Simulation summary

Sr₃Ga₂Se₆ (I4/mmm); SCAN+rVV10; ΔHf -1.4 eV/atom
Hf₂Au₂CuZnAl₂ (P4̄m2); PBEsol; ΔHf -0.4 eV/atom
La₂IrCuC (P4/mmm); r2SCAN+rVV10; ΔHf -0.4 eV/atom
ordered MoSi₀.₇₅Ge₀.₂₅ (C2/m); LDA (remark: doubtful: it includes the strain energy of another functional's geometry); ΔHf -0.2 eV/atom
CaPtIn₂ (Cmcm); SG4; ΔHf -0.7 eV/atom
HfZnIn2 (P4/mmm); rMS-RPBEl; ΔHf -0.2 eV/atom
HfTiVN₃ (Imm2); PET-OMat-S (machine-learned potential); ΔHf -1.5 eV/atom
gallium(II) sulfide (Fmm2); LDA; ΔHf -0.8 eV/atom [experimental value: GaS (P63/mmc): formation enthalpy -50 kcal/mol (298 K)]
MgZr₃Cu₂NiAl₂ (Amm2); AM05; ΔHf -0.4 eV/atom
MgHg₂ZnTe₄ (Pmm2); HSE06; ΔHf -0.5 eV/atom
strontium magnesium molybdate (I4/m); r2SCAN; ΔHf -2.9 eV/atom
YSc2Al3N6 (P-3m1); rMS-RPBEl; ΔHf -1.3 eV/atom